DFT results

[DFT-LDA] rhombohedral LiBiTe2 [R-3m, #166]: average electron effective mass = 0.15 m_0
[DFT-LDA] Mn2Fe4Al3In3 [I4/mmm] (remark: doubtful: it includes the strain energy of another functional's geometry): heat of formation = 0.08 eV atom⁻¹
[OFR2] tetragonal ZrAgGa2 [P4/mmm, #123]: calculated energy gap = 0.00 eV
[r2SCAN+rVV10] cubic MnCoPtAl [F-43m, #216]: electronic density of states near the Fermi level (within about 0.2 eV) = 0.208 states/eV per atom, ⟨vF⟩ = 7.908 10⁵ m/s, spin polarization near the Fermi level = 75.72 %, maximum site-projected spin moment = 3.629 Bohr magnetons
[DFT-LDA] CuAu-ordered copper indium sulfide, (001)-plane biaxial strain: +0.5%: lowest zone-centre optic mode frequency (negative when imaginary) = 68.29 cm⁻¹
[r2SCAN meta-GGA] MgZnTe2 [Pmc21], -1.2% biaxial strain in the (100) plane: V/N = 30.8 A^3/atom
[r2SCAN meta-GGA] tetragonal Cs6Au4BrCl [I4/mmm, #139]: density ρ = 6.061 g/cc, mean nearest-neighbor separation = 3.676 angstrom, unit-cell parameter a = 6.014 angstrom, unit cell dimension c = 25.76 angstrom, mean bond length at the Br site for 8-fold coordination = 3.665 angstrom, mean bond length at the Cl site for 8-fold coordination = 3.665 angstrom
[r2SCAN meta-GGA] beta-ditantalum hydride: V/N = 12.9 A^3/atom
[r2SCAN meta-GGA] orthorhombic Sc5YN6 [Pmmm, #47]: hole effective mass (harmonic mean over directions) = 0.350 m_0, isotropic shear modulus μ (Hill approximation) = 156.6 GPa, Young's modulus E in the Hill approximation = 373.6 GPa, Poisson's ratio (Hill) = 0.193, isotropic aggregate VP = 9.481 km/s
[r2SCAN meta-GGA] orthorhombic Pb2Sn2SSe3 [Pmm2, #25], -1.5% uniaxial deformation along [010]: V/N = 27.6 A^3/atom
[r2SCAN+D3(BJ)] triclinic KAgZnSeS [P-1, #2], fixed KAgCdSeS cell: calculated energy gap = 2.20 eV
[HSE06 hybrid DFT] rhombohedral Y2OSeF2 [R-3m, #166]: heat of formation = -3.58 eV atom⁻¹
[WC] orthorhombic TiAuInGa [Pmmm, #47]: electronic density of states near the Fermi level (within about 0.4 eV) = 0.524 states/eV per atom
[PBEsol on HSE06 bands + spin-orbit coupling] tetragonal silver aluminum selenide [P-4m2, #115]: 300 K electron mobility averaged over x, y and z = 618.2 cm2/V·s, electron mobility perpendicular to the c axis at 300 K = 618.9 cm2/V·s, electron mobility parallel to c at 300 K = 616.8 cm2/V·s, directionally averaged hole mobility at 300 K = 41.33 cm2/V·s, hole mobility in the ab plane at 300 K = 39.47 cm2/V·s, μh (∥ c, 300 K) = 45.06 cm2/V·s
[HSE06 hybrid DFT] triclinic NaAuHPS4 [P1, #1]: calculated energy gap = 3.84 eV
[DFT-LDA] tetragonal AgGa4AlSe8 [P-42m, #111]: calculated Eg (direct) = 0.637 eV
[GGA-PBEsol] orthorhombic ScInZnSe3 [Cmcm, #63], +2% equibiaxial strain in (010), other strain components zero: ΔE vs. the undeformed cell = 5.688 meV per atom, mean in-plane stress σ∥ (positive = tensile) = 1.867 GPa
[PET-MAD-S 1.6+D3(BJ) (machine-learned potential)] rhombohedral NaYPoTe [R-3m, #166]: heat of formation = -1.46 eV atom⁻¹
[r2SCAN+D3(BJ)-ATM] orthorhombic Ca2Y2AgAuTe6 [Amm2, #38] (remark: doubtful): average high-frequency dielectric constant = 9.148, polarization-averaged long-wavelength refractive index = 3.025
[HSE06 hybrid DFT] tetragonal YAu2In2 [I4/mmm, #139]: electronic density of states near the Fermi level (within about 0.2 eV) = 0.400 states/eV per atom
[PET-MAD-S 1.6 (machine-learned potential)] trigonal RbLiCdF6 [P312, #149]: V/N = 17.1 A^3/atom
[SevenNet-0 (machine-learned potential)] rhombohedral PbSnSSe [R3m, #160]: heat of formation = -0.49 eV atom⁻¹
[TASK] rhombohedral Sn3STe5 [R3, #146]: calculated energy gap = 0.00 eV
[GGA-PBEsol] HfPdGe [F-43m], on the lattice of TiPdGe: calculated energy gap = 0.69 eV